Simulation summary

- AlIn₅P₅As (P3m1): HSE computed band gap E_g 1.3 eV
- InGaAs2 (R-3m): GGA-PBEsol computed band gap E_g 0.0 eV; vs experimental value: Ga0.5In0.5As (alloy, F-43m): band gap 0.75 eV
- Cr₂NiScO₆ (R3), uniaxially strained by -2.4% along [112̄0]: GGA-PBEsol computed band gap E_g 0.0 eV
- rutile MoO₂: LDA computed band gap E_g 0.0 eV
- wurtzite-stannite HgCu₂GeS₄ (Pmn2₁): HSE computed band gap E_g 1.3 eV; vs experimental value: band gap 1.6 eV (high-temperature orthorhombic)
- Ru₅Co₄Nb (P4/mmm): r²SCAN computed band gap E_g 0.0 eV
- Ga₂In₄N₃As₃ (P3m1), (0001) plane strained biaxially by +2.25%: HSE computed band gap E_g 0.0 eV
- BaTiF6 (R-3m): HSE computed band gap E_g 6.6 eV
- A-site-ordered perovskite Sn₄Cu₃SrO₁₂: LDA computed band gap E_g 0.6 eV
- Ga₄InHgSe₈ (P4̄2m), (001) plane strained biaxially by -0.5%: LDA computed band gap E_g 0.0 eV
- CrOBrCl₃ (P1): MVS computed band gap E_g 0.2 eV
- Ru₂La₂MgLiSi₄ (C222), (001) plane strained biaxially by +1.5%: GGA-PBEsol computed band gap E_g 0.0 eV
- VNb₂N₃ (R32): r²SCAN computed band gap E_g 0.0 eV
- V₂RbCsN₄ (F4̄3m), (001) plane strained biaxially by -2.4%: HSE computed band gap E_g 1.3 eV
- CdZnHfMg (I4/mmm): r²SCAN computed band gap E_g 0.0 eV
- GeSi₅ (Fmm2), keeping the SnSi₅ lattice: GGA-PBEsol computed band gap E_g 0.0 eV